Simulation summary

The reaction O-AlBr2* + H2O → O-AlBr(OH)* + HBr (co-reactant's ligand exchange; following O-H* + AlBr3 → O-AlBr2* + HBr; the grafted Al is bonded to one O and one OH of the surface) on α-cristobalite SiO2(101) with 4.9 single silanols per nm² (1.63 nm² cell) was studied in r2SCAN+rVV10, where its post-reaction bond distance R(Al-O) of the newly formed bond equals 1.69 angstrom.